Simulation summary

Compound & Case & Theory & Remark & Al segregation energy with respect to the middle of the slab (negative values favor segregation) [eV per Al] \\
\hline
free-standing ZrO2 slab (parent phase: monoclinic P21/c, orientation: (-111), cation layers: 6) & with 2 H2O taken up on each face, doped with 2 Al for Zr and 1 O vacancy per 44 Å² cell, dopants in the outermost cation layer & r²SCAN+rVV10 & this method missed its lab check; includes a lasting rearrangement of the host & -1.099 \\